With GGA-PBE, we obtain for La3Ti2N6 (space group I4/mmm) a shear modulus of elasticity of 72 GPa and a Young modulus of 187 GPa.
Calculations on CsCd4As3 (space group P4/mmm) with r²SCAN yield a shear modulus of elasticity of 16 GPa and a Young modulus of 42 GPa.
Calculations on cubic AlF6K2Li with r²SCAN yield a shear modulus of elasticity of 32 GPa and a Young modulus of 81 GPa.
Calculations on BaO6PbZr2 (space group R3) with GGA-PBE yield a shear modulus of elasticity of 57.1 GPa and a Young modulus of 146 GPa.
Calculations on YCuSn (space group P3m1) with r²SCAN yield a shear modulus of elasticity of 48 GPa and a Young modulus of 120 GPa.
With r²SCAN, we obtain for Zr5Sb3P (space group P63/mcm) a shear modulus of elasticity of 60 GPa and a Young modulus of 154 GPa.
With r²SCAN, we obtain for AuSiY (space group P63/mmc) a shear modulus of elasticity of 52 GPa and a Young modulus of 135 GPa.
With r²SCAN, we obtain for AlScSi (space group Cmcm) (spin polarization neglected) a shear modulus of elasticity of 66 GPa and a Young modulus of 159 GPa.